Computed values

HfTiV10 (C2/m) by HSE06 → density of states within about 0.4 eV of the Fermi level 1.063 states/eV per atom
Heusler MnCo2Si (Fm-3m), substitutional In impurity at the Mn site, on 1 of 8 sublattice sites by HSE06 → density of states within about 0.4 eV of the Fermi level 0.279 states/eV per atom, spin polarisation near the Fermi level 11.27 %, net spin moment of the cell 39.42 μB, largest spin moment on one atom 3.552 μB
Fe2PdPtTe8 (C2/m) by TM → density of states within about 0.4 eV of the Fermi level 0.643 states/eV per atom, spin polarisation near the Fermi level -32.98 %, largest spin moment on one atom 0.764 μB
orthorhombic CoSe2 (Pnnm) by r²SCAN → density of states within about 0.4 eV of the Fermi level 0.767 states/eV per atom
Ta2NbWS8 (P3m1) by rVV10 → density of states within about 0.4 eV of the Fermi level 0.522 states/eV per atom
PtAlO4 (I41md) by r²SCAN (remark: doubtful: the average over energy may be far from the value at the Fermi level itself, and can even change the other way) → density of states within about 0.4 eV of the Fermi level 0.443 states/eV per atom
B6AlInSb6As2 (Fmm2) by LDA → density of states within about 0.4 eV of the Fermi level 0.106 states/eV per atom
Mg4RhPd2Ag (R-3m), neutral Mg-on-Ag antisite, 32-atom cell by r²SCAN → density of states within about 0.4 eV of the Fermi level 0.389 states/eV per atom
Sc3Ir3Ge2Si (P31m), neutral Ge vacancy, 27-atom supercell by rev-vdW-DF2 → density of states within about 0.4 eV of the Fermi level 0.482 states/eV per atom
vanadium aluminum carbide MAX phase by HISS → density of states within about 0.4 eV of the Fermi level 0.380 states/eV per atom
Ba3CrN3 (P63/m) by r²SCAN → density of states within about 0.4 eV of the Fermi level 0.169 states/eV per atom
IrSn2 (Fm-3m), substitutional Ge impurity at the Sn site, x_Ge = 12.5% by LDA → density of states within about 0.4 eV of the Fermi level 0.428 states/eV per atom